Computed values

Formula, System, Functional, Remark, Gibbs free energy of the fifth transition state (Si–N bond cleavage) relative to the separated reactants at 25 °C [kJ mol⁻¹]
hydrolysis of the Si–N bond in the silicon nitride cluster model SiF3-NHSiH3 by water in aqueous solution, "2 further explicit waters, in pure water, associative path", ωB97M-V/C-PCM//B3LYP-D4, "this method missed its lab check; no saddle was found, so a constrained structure stands in for it", -6.4
"bond-cleaving attack of HF, accompanied by H3PO4, on the Si–N bond of the Si3N4 cluster model Si(NH2)3-NHSiH3 in water", "3 further explicit waters, etchant at 1 mol/L, its parts already together, associative path", r²SCAN-D4/SMD//B3LYP-D4, this method missed its lab check, -91.8